Simulation summary

Crystal & Space group & Case & Functional & Result \\
\hline
ScAg$_2$InO$_4$ & P$\bar{3}$m1, trigonal & - & GGA-PBEsol & lowest ω$_{opt}$(Γ) (< 0 if imaginary) 32.68 cm-1 \\
(010) Hg$_3$STe$_2$ surface & Cmc2$_1$, orthorhombic & thickness t = 7.7 Å & HSE & electron affinity (EA) 4.15 eV \\